Within GGA-PBEsol, ScAlN2 (space group No. 156) (at 20 GPa) is found to have an εs of 31.0.

Within r²SCAN+SOC, ZnHgTe2 (space group R3m) (-1% biaxial strain in the (0001) plane) is found to have an atomic volume of 31.3 Å^3/atom.

Within GGA-PBE, W4MoN5 (space group No. 38) (+1% uniaxial strain along [010]) is found to have a maximum distance from Mo to its first-shell neighbors of 2.236 Å and an avg. transverse strain εT of -0.230 %.

Ti4NbN5 (space group No. 71) was studied in LDA, where its density of electronic states g(E) within roughly 0.2 eV on either side of the Fermi level equals 0.428 states/eV per atom.

L12 AuAg3 (on the lattice of MgAg3) was studied in GGA-PBE, where its mean nearest-neighbour (NN) spacing equals 2.942 Å and its average nearest-neighbor distance at the 12-coordinate Au site equals 2.942 Å.

Ba2InVO6 (space group P4/mmm) (on the lattice of Ba2InNbO6) was studied in LDA, where its density of electronic states g(E) within roughly 0.2 eV on either side of the Fermi level equals 0.108 states/eV per atom.

Within HSEsol, WVN2 (space group No. 123) is found to have a calculated band-gap energy of 0.00 eV.

NaRbAu2 (space group No. 225) was studied in GGA-PBE, where its softest optical mode frequency at q = 0 (negative if unstable) equals 28.88 1/cm.